Calculated properties

a-SiO₂ (4.1 OH/nm²), reaction O-H* + O-P(NMe2)2* → (O)2P(NMe2)* + HNMe2 (later ligand exchange; following O-H* + P(NMe2)3 → O-P(NMe2)2* + HNMe2; the grafted P is bonded to one O of the surface), calculated in a cell of 1.45 square nanometers
functional: RPBE//r2SCAN+rVV10
remark: r2SCAN+rVV10 missed its lab check on barriers; a lower path may exist; one patch of a glass that a learned potential made
activation barrier: 0.97 eV
reverse barrier (from the adsorbed products): 1.31 eV

(100) silicon with a 2×1 dimer reconstruction and every dimer atom singly H-terminated, etch step (*Si)2(*SiH)Si• + BCl3(g) → (*Si)2(*SiH)SiCl + BCl2(g) (the dangling bond taking Cl from BCl3), computational cell spanning 1.18 nm² in the surface plane
functional: HSE06-D3(BJ)//r2SCAN+rVV10 with a CCSD(T) cluster correction
remark: this method missed its lab check on barriers; semilocal DFT tends to lower or remove radicals' barriers
activation barrier (from the adsorbed state): 1.17 eV
transition-state energy (relative to the separated reactants): 0.75 eV
reverse barrier (from the adsorbed products): 0.13 eV
overall barrier (largest rise from any state to a later one, desorption included): 1.26 eV

hydroxylated monoclinic ZrO₂(001) with 7.5×10¹⁴ cm⁻² bridging OH groups, reaction O-H* + AlCl3 → O-AlCl2* + HCl (first ligand exchange), cell cross-section 1.07 nm² parallel to the surface
functional: rev-vdW-DF2//r2SCAN+rVV10
remark: r2SCAN+rVV10 missed its lab check on barriers; a higher saddle may lie on the way; a lower path may exist
activation barrier (from the adsorbed state): 0.84 eV
transition-state energy (relative to the separated reactants): -1.57 eV
reverse barrier (from an intermediate): 0.92 eV
overall barrier (largest rise from any state to a later one, desorption included): 0.84 eV

monolayer h-BN, reaction H2O → OH* + H* (dissociative adsorption), 1.35 nm² cell
functional: r2SCAN+rVV10
remark: this method missed its lab check on barriers
activation barrier (from the adsorbed state): 1.53 eV
transition-state energy (relative to the separated reactants): 1.38 eV
reverse barrier: 0.28 eV
overall barrier (largest rise from any state to a later one): 1.53 eV

otherwise Cl-passivated Ge(001)-2×1 surface, reaction SnH4(g) → SnH3* + H* (dissociative adsorption) at the two atoms of one dimer (bare Ge and bare Ge), cell cross-section 2.56 nm² parallel to the surface
functional: RPBE//r2SCAN+rVV10
remark: r2SCAN+rVV10 missed its lab check on barriers
activation barrier (from the adsorbed state): 0.30 eV
transition-state energy (relative to the separated reactants): 0.01 eV
reverse barrier: 1.18 eV

clean (111)B surface of InAs with 2×2 reconstruction, reaction GaCl3(g) → GaCl2* + Cl* (dissociative adsorption) at two atoms of one trimer (bare As and bare As), cell cross-section 1.92 nm² parallel to the surface
functional: rev-vdW-DF2//r2SCAN+rVV10
remark: r2SCAN+rVV10 missed its lab check on barriers
activation barrier (from the adsorbed state): 1.18 eV
transition-state energy (relative to the separated reactants): 0.29 eV
reverse barrier: 0.71 eV

hydroxylated monoclinic HfO₂(-111) with 2.3 terminal and 2.3 bridging OH/nm², reaction O-H* + Fe(iPr-amd)2 → O-Fe(iPr-amd)* + HiPr-amd (first ligand exchange; iPr-amd = N,N'-diisopropylacetamidinato), cell cross-section 1.31 nm² parallel to the surface
functional: HSE06-D3(BJ)//r2SCAN+rVV10
remark: r2SCAN+rVV10 missed its lab check on barriers; crowded by its periodic images
activation barrier (from the adsorbed state): 0.53 eV
transition-state energy (relative to the separated reactants): -1.68 eV
reverse barrier (from the adsorbed products): 0.89 eV

β-Si₃N₄(0001) with surface group densities of 6.0 nm⁻² for NH₂ and 6.0 nm⁻² for NH, etch step (*N)2(*NH)SiF + HF(g) → (*N)2SiF2···*NH2 (HF adding across the Si-N back bond (to *NH); biaxially strained by +2%), computational cell spanning 1.56 nm² in the surface plane
functional: rev-vdW-DF2//r2SCAN+rVV10
remark: r2SCAN+rVV10 missed its lab check on barriers; a higher saddle may lie on the way
activation barrier (from the adsorbed state): 1.28 eV